ZrSnS3Se in P3m1, Sb substituting for Se, 1 in 4 / MACE-MPA-0+D3(BJ) (machine-learned potential) / energy of substitution: 1.42 eV
Li4RhH4 in I4/m, Ni substituting for Rh, 1 in 4 / DFT (PBE) (remark: doubtful: it includes the strain energy of another functional's geometry) / energy of substitution: 1.11 eV
AlIn3As4 in P-43m, cadmium-for-aluminum substitution (CdAl), substituted fraction x = 1/4 / r2SCAN+D4+SOC (remark: doubtful: it includes the strain energy of another functional's geometry) / energy of substitution: 1.34 eV
Pt2TiAl6 in C2/m, Zn substituting for Al (4-fold site), 1 in 24 / DFT (PBE) / energy of substitution: 0.75 eV
Cd3S2Se in P3m1, arsenic-for-selenium substitution (AsSe) (site 1 of 2), substituted fraction x = 1/6 / DFT (PBE) / energy of substitution: 1.93 eV
TaNbVN3 in P3m1, antimony-for-tantalum substitution (Sb_Ta), substituted fraction x = 1/4 / DFT (LDA) / energy of substitution: 5.78 eV
HfZrSi2S2 in P4mm, titanium-for-zirconium substitution (TiZr), substituted fraction x = 1/4 / DFT (PBEsol) / energy of substitution: 0.87 eV
WMoTe4 in Cm, Cr substituting for W, 1 in 6 / rVV10 / energy of substitution: 0.04 eV
TaNb3Al12 in Pmmm, titanium-for-niobium substitution (TiNb) (site 2 of 2), substituted fraction x = 1/6 / MACE-MPA-0 (machine-learned potential) / energy of substitution: 0.12 eV
W3MoSi8 in P2/m, hafnium-for-tungsten substitution (HfW) (site 1 of 2), substituted fraction x = 1/6 / DFT (r2SCAN) (remark: doubtful: it includes the strain energy of another functional's geometry) / energy of substitution: 0.62 eV
In5GaN6 in P31m, zinc-for-indium substitution (ZnIn) (site 2 of 2), substituted fraction x = 1/15 / DFT (PBEsol) / energy of substitution: 1.43 eV
Hf8Al3Ge in P422, zinc-for-aluminum substitution (ZnAl) (site 2 of 3), substituted fraction x = 1/6 / SevenNet-0 (machine-learned potential) / energy of substitution: 0.51 eV
PZT 50/50 in P4mm, copper-for-lead substitution (CuPb) (site 2 of 2), substituted fraction x = 1/6 / DFT (PBEsol) / energy of substitution: 2.28 eV
ThRh2Si2 in I4/mmm, Bi substituting for Si, 1 in 10 / DFT (PBEsol) / energy of substitution: 2.65 eV
HfZr in P-6m2, sodium-for-zirconium substitution (NaZr), substituted fraction x = 1/18 / PET-OMat-S (machine-learned potential) / energy of substitution: 1.73 eV
Ga4PN3 in P-43m, selenium-for-nitrogen substitution (SeN), substituted fraction x = 1/12 / r2SCAN+SOC (remark: doubtful: it includes the strain energy of another functional's geometry) / energy of substitution: 0.28 eV
TiPdGe in P-62m, antimony-for-germanium substitution (SbGe) (next to 6 Pd and 3 Ti), substituted fraction x = 1/9 / DFT (r2SCAN) / energy of substitution: 0.45 eV
Ga2AlN3 in R3, germanium-for-gallium substitution (GeGa) (site 2 of 2), substituted fraction x = 1/16 / PET-OMAD-S (machine-learned potential) / energy of substitution: 0.73 eV
InGa3O6 in R3, germanium-for-gallium substitution (GeGa) (site 3 of 3), substituted fraction x = 1/12 / DFT (PBE) (remark: doubtful: it includes the strain energy of another functional's geometry) / energy of substitution: 1.85 eV
Hf2SSeTe2 in P3m1, phosphorus-for-sulfur substitution (PS), substituted fraction x = 1/4 / PBE+D3(BJ) / energy of substitution: 1.75 eV
Mg2HgS2Se in P3m1, Bi substituting for Se, 1 in 4 / SevenNet-0 (machine-learned potential) / energy of substitution: 1.47 eV
2H-molybdenum disulphide in P6_3/mmc, arsenic-for-sulfur substitution (AsS), doped at 1 in 16, biaxially strained by +1.5% in the (0001) plane / PBE+D3(BJ) / energy of substitution: 1.88 eV
AlBN2 in Pmc2_1, silicon-for-boron substitution (SiB), substituted fraction x = 1/16 / DFT (r2SCAN) / energy of substitution: 1.57 eV
Sn3GeO8 in Immm, Sb substituting for Sn (site 2 of 2), 1 in 6 / DFT (PBE) / energy of substitution: 1.13 eV